Computed values

## cubic SrTiO3, Cu_Ti
r2SCAN with HSE06 band edges results
remark: this method missed its lab check on levels
E_ZPL (hole capture, initial charge -2): 1.81 eV
lattice relaxation energy for hole capture by the -2 charge state: 0.71 eV
average vibrational quantum for hole capture by a center of charge -2: 71 meV
lower bound on the electron–phonon coupling strength (Huang–Rhys S) for hole capture at defect charge -2: 10.0
crossing-point barrier for nonradiative multiphonon hole capture by the center in charge state -2: 0.43 eV
emission linewidth at 300 K for hole capture by the -2 charge state: 0.56 eV

## normal spinel MgAl2O4, Ga_Mg
HSE06 hybrid DFT results
remark: a lower state may be missing; a charge may not be stable; this method missed its lab check on levels
E_ZPL (hole capture, initial charge 0): 6.51 eV
lattice relaxation energy for hole capture by the 0 charge state: 1.60 eV
average vibrational quantum for hole capture by a center of charge 0: 81 meV
lower bound on the electron–phonon coupling strength (Huang–Rhys S) for hole capture at defect charge 0: 19.7
crossing-point barrier for nonradiative multiphonon hole capture by the center in charge state 0: 3.76 eV
vertical emission energy for radiative hole capture by the 0 state: 4.91 eV

## zircon-type ZrSiO4, Au_Si
r2SCAN with HSE06 band edges results
E_ZPL (hole capture, initial charge -2): 3.50 eV
lattice relaxation energy for hole capture by the -2 charge state: 1.02 eV
average vibrational quantum for hole capture by a center of charge -2: 66 meV
crossing-point barrier for nonradiative multiphonon hole capture by the center in charge state -2: 1.50 eV
emission linewidth at 300 K for hole capture by the -2 charge state: 0.66 eV

## 1T-HfS2 (P-3m1), Nb_Hf
r2SCAN+rVV10 with HSE06 band edges results
remark: this method missed its lab check on levels
E_ZPL (hole capture, initial charge 0): 1.11 eV
lattice relaxation energy for hole capture by the 0 charge state: 0.32 eV
average vibrational quantum for hole capture by a center of charge 0: 35 meV
lower bound on the electron–phonon coupling strength (Huang–Rhys S) for hole capture at defect charge 0: 9.4
crossing-point barrier for nonradiative multiphonon hole capture by the center in charge state 0: 0.48 eV
emission linewidth at 300 K for hole capture by the 0 charge state: 0.33 eV